crystal  symmetry  system  method  result
Sc6AlN7  Immm, #71  -0.8% (001) biaxial strain  PBEsol  energy relative to the unstrained structure 2.179 meV atom⁻¹; average in-plane stress (σxx + σyy)/2 (tensile > 0) -4.088 GPa
In2PAs  P3m1, #156  -2.4% (0001) biaxial strain  SevenNet-0 (machine-learned potential)  energy relative to the unstrained structure 10.47 meV atom⁻¹; average in-plane stress (σxx + σyy)/2 (tensile > 0) -2.548 GPa
Sr2CaO3  P-3m1, #164  +0.5% (0001) biaxial strain  PBEsol  energy relative to the unstrained structure 0.377 meV atom⁻¹; average in-plane stress (σxx + σyy)/2 (tensile > 0) 0.979 GPa
SrAl4O7 (strontium dialuminate)  C2/c, #15  -1% (001) biaxial strain  CHGNet 0.3.0+D3(BJ) (machine-learned potential)  energy relative to the unstrained structure 1.461 meV atom⁻¹; average in-plane stress (σxx + σyy)/2 (tensile > 0) -1.800 GPa
wurtzite magnesium selenide  -  +3.6% (11-20) biaxial strain  r2SCAN-L  energy relative to the unstrained structure 16.64 meV atom⁻¹; average in-plane stress (σxx + σyy)/2 (tensile > 0) 2.870 GPa
Rb2SeBr4  I4/mmm, #139  -1% (110) biaxial strain  SG4  energy relative to the unstrained structure 0.505 meV atom⁻¹; average in-plane stress (σxx + σyy)/2 (tensile > 0) -0.174 GPa
trigonal selenium  P3121, #152  +0.8% (11-20) biaxial strain  r2SCAN+D3(BJ)  energy relative to the unstrained structure 0.580 meV atom⁻¹; average in-plane stress (σxx + σyy)/2 (tensile > 0) 0.445 GPa
PbCd2SeTe2  Cm, #8  +1.5% strain along the [010] axis, no transverse cell relaxation  r²SCAN  energy relative to the unstrained structure 1.266 meV atom⁻¹; axial stress under uniaxial loading (tensile positive) 0.737 GPa